DFT results

formula; space group; case; method; remark; result
LiMg2AlSe4; I-4; -; PBEsol; -; computed band gap 2.6 eV
sulfuryl chloride; Fdd2; at 1 gigapascals; HLE17; doubtful; mean electron effective mass 2.06 m_e
Ba2PtNi3; R-3m; uniaxially strained by +1% along [0001]; HSE06; -; volume 19 Å³/atom
MnAu2Sn; Fm-3m; under uniaxial strain of +1.5% in the [111] direction, other dimensions fixed; PBEsol; -; "orbital moment of the most magnetic element -0.007 μB; energy relative to the unstrained cell 1.578 meV/atom; uniaxial stress, positive in tension 2.076 GPa"
Ga7N3As4; R3m; at 4 gigapascals; r2SCAN+D3(BJ); -; computed band gap 0.0 eV
Ti3SbO2; P-3m1; at 3 gigapascals; r2SCAN+SOC; -; volume 13 Å³/atom
strontium orthovanadate; C2; -; PBEsol; doubtful; hole mass (harmonic mean over directions) 2.038 m_e
C8H7ClO2Ru; P-1; at 4 gigapascals; r2SCAN+rVV10; doubtful; hole mass (harmonic mean over directions) 3.456 m_e